- AlSb (F-43m), interstitial Fe, charge +1, 3 unpaired electrons: PBEsol (remark: sensitive to a small gap between the defect's levels) radial force constant k$_r$ between Fe and each of its 3 nearest Al neighbours 1.3 eV/Å², spring constant along the line from iron to the 4th closest aluminum atom 1.2 eV/Å², radial force constant k$_r$ between Fe and each of its 3 nearest Sb neighbours 0.4 eV/Å², radial spring constant between iron and the 4th to 6th closest antimony atoms 0.2 eV/Å²